First-principles data

Li2ZnO2 in R-3m
functional: DFT (r2SCAN)
bulk modulus B: 63 GPa

Y-Sc-Rh compound YSc₄Rh in Cmcm, No. 63
functional: DFT (PBE)
magnetization M: 0.00 Bohr magnetons per atom

Br2 Te2 W3 in R3, No. 146
functional: r2SCAN+D4
magnetization M: 0.00 Bohr magnetons per atom

Ca3CdSn2 in P-3m1
functional: DFT (r2SCAN)
cell volume per atom: 27.9 Å^3/atom

CrVMoO6 in Pmn21
functional: r2SCAN+U
cell volume per atom: 10.3 Å^3/atom

Nb7Si2O11 in P-3m1
functional: DFT (PBEsol)
ε_p of occupied O states: -7.19 eV

Th-Fe compound Th₇Fe₃ in P6₃mc, No. 186
functional: DFT (r2SCAN)
highest magnetic moment on any atom: 1.01 μ_B
volume magnetization μ_0M: 0.00 T
abs((N_↑ − N_↓)/(N_↑ + N_↓)) at E_F: 0.0 %
energy gain of the FM state over the most stable alternative spin configuration: -5 meV per magnetic atom

Cr1 O4 Sb1 in Cmmm, No. 65
functional: r2SCAN+rVV10
ΔE_f: -2.01 eV per atom

barium neodymium nickel oxide (BaNd₂NiO₅) in Immm, No. 71
functional: r2SCAN+rVV10
remark: 4f moments left out
highest magnetic moment on any atom: 1.54 μ_B
volume magnetization μ_0M: 0.00 T
energy gain of the FM state over the most stable alternative spin configuration: -83 meV per magnetic atom

Rb-Ti-Pb-Bi compound RbTi₃PbBi₄ in P6/mmm, No. 191
functional: DFT (r2SCAN)
G-modulus: 10 GPa
modulus of elasticity in tension: 26 GPa

niobium manganese aluminum germanide (NbMn₆Al₂Ge₄) in P6/mmm, No. 191
functional: DFT (r2SCAN)
magnetization M: 0.97 Bohr magnetons per atom

F6 K1 P1 in R3̄, No. 148
functional: an optimally tuned hybrid (PBE-based)
computed direct–fundamental bandgap difference (optimally tuned hybrid functional): 0.00 eV
tuned short-range exact-exchange mixing parameter: 49.0 %
⟨r²⟩ − ⟨r⟩² of the Wannier function used for tuning: 2.15 Å²

Mn-Fe-Co compound Mn₃Fe₅Co₈ in Pm3̄m, No. 221
functional: DFT (r2SCAN)
density: 8.27 g/cm³
decomposition energy ΔE_d (compound minus competing phases): -2 meV atom⁻¹
cohesive energy of the solid: 4.65 eV per atom
N(E_F): 0.18 per eV per atom

vacancy-ordered double perovskite Tl2ZrCl6 in Fm-3m
functional: HSEsol
cell volume per atom: 27.4 Å^3/atom

Eu4O3Br2 in P-3m1
functional: DFT (PBE)
highest magnetic moment on any atom: 6.65 μ_B
volume magnetization μ_0M: 1.62 T
abs((N_↑ − N_↓)/(N_↑ + N_↓)) at E_F: 96 %
energy gain of the FM state over the most stable alternative spin configuration: 0.0 meV per magnetic atom

Rb2HgBr4 in Pbam
functional: r2SCAN+rVV10
density: 4.62 g/cm³
decomposition energy ΔE_d (compound minus competing phases): 26 meV atom⁻¹
cohesive energy of the solid: 2.56 eV per atom

ScCrO4 in I41/amd
functional: r2SCAN+U
density: 3.84 g/cm³

manganese osmium oxide (Mn₃OsO₆) in R3, No. 146
functional: r2SCAN+rVV10
magnetization M: 1.10 Bohr magnetons per atom

La1 Li1 O4 Si1 in Pbcn, No. 60
functional: hybrid DFT (HSE06)
computed smallest valence-to-conduction band separation at the same k-point: 6.70 eV
density: 4.85 g/cm³
decomposition energy ΔE_d (compound minus competing phases): 36 meV atom⁻¹

Li-Rh-In compound Li₂RhIn in F4̄3m, No. 216
functional: DFT (r2SCAN)
magnetization M: 0.00 Bohr magnetons per atom

LaHgGa in P63/mmc
functional: PBEsol, from the elastic constants
compressional wave speed in the polycrystal: 3.51 km s⁻¹
polycrystalline transverse sound velocity: 1.97 km s⁻¹
θ_D from the elastic constants C_ij: 222 K

calcium indium phosphide (CaIn₂P₂) in R3̄m, No. 166
functional: DFT (PBE)
computed band gap: 0.39 eV

KMgBe3F9 in R3
functional: DFT (r2SCAN)
magnetization M: 0.00 Bohr magnetons per atom

Mg1 O5 Te2 in Pbcn, No. 60
functional: HSEsol
computed band gap: 3.29 eV